Simulation summary

| Crystal | Space group | System | Method | Remark | Formation energy relative to that of off-center F on Al's site, at the 4i Al site whose nearest neighbor is Cu at 2.43 Å [eV] |
|---|---|---|---|---|---|
| CuAl | C2/m | F at a vacancy of Cu near Cu on Al's site, replacing one 4i Al atom whose nearest neighbor is Cu at 2.43 Å, cell with β = 125° | r2SCAN | not checked against measurements | -0.33 |